As measured, unstrained HfO2 (phase not stated) has an electronic permittivity of 4 (refractive index squared). At the DFT-PBEsol level, HfO2 (hafnium(IV) oxide) (P4_2/nmc) (under biaxial strain of +1.6% in the (001) plane, other dimensions fixed) shows a ⟨ε_∞⟩ of 5.137.
At the rVV10 level, hexagonal GST147 (under biaxial strain of +2.4% in the (0001) plane, other dimensions fixed) shows a min. optical phonon freq. at Γ (imag. as negative) of -48.77 cm^-1.